Computed values

With PBE+rVV10L, we obtain for a neutral W vacancy (next to 3 S and 3 Se) in S3SeW2 [#156] (24-atom host supercell, chemical potentials taken from the elemental phases) (remark: doubtful: it includes the strain energy of another functional's geometry) a defect formation energy of 5.14 eV.

With MACE-MPA-0 (machine-learned potential), we obtain for a neutral In vacancy in AsGaInSb [#160] (28-atom host supercell, chemical potentials taken from the elemental phases) a defect formation energy of 1.58 eV.

Calculations on neutral antisite Pb on the Ge sublattice in lead metagermanate (PbGeO3) [#167] (40-atom host supercell, chemical potentials taken from the elemental phases) with DFT-PBEsol yield a defect formation energy of 3.37 eV.

Calculations on a neutral Pt-on-Se antisite (next to 2 Pt and 1 Sn) in SnPtS2Se2 [Pm] (24-atom cell, from the pure elements) with r2SCAN+rVV10 yield a defect formation energy of 1.53 eV.

Calculations on a neutral Ge vacancy (site 1 of 2) in Ge3Si7 [Imm2] (30-atom cell, Si-rich) with DFT-PBE (remark: doubtful: it includes the strain energy of another functional's geometry) yield a defect formation energy of 3.37 eV.

Calculations on a neutral N vacancy (next to 6 Ti) in HfN5Ti4 [#12] (30-atom host supercell, chemical potentials taken from the elemental phases) with rev-vdW-DF2 (remark: doubtful: it includes the strain energy of another functional's geometry) yield a defect formation energy of 3.36 eV.

With SevenNet-l3i5 (machine-learned potential), we obtain for a neutral O interstitial defect in titanium disulfide (TiS2) [#164] (S-rich case, periodic cell with 27 atoms) (remark: doubtful: it includes the strain energy of another functional's geometry) a defect formation energy of -0.01 eV.

With PBE+D4, we obtain for neutral antisite Zn on the Mg sublattice in MgO6Si2Zn [#146] (40-atom host supercell, chemical potentials taken from the elemental phases) (remark: doubtful: it includes the strain energy of another functional's geometry) a defect formation energy of 2.68 eV.